First-principles data

Task: estimate the PET-OMAD-S (machine-learned potential) result for the (100) surface of Sr3As2 (space group Immm) (13.7 Å film).
Answer: surface formation energy 0.7 J/m^2

Task: estimate the PBEsol result for trigonal AgCu8In3 (space group P3m1, no. 156).
Answer: density of states N(E) averaged over approximately EF ± 0.4 eV 0.312 states/eV per atom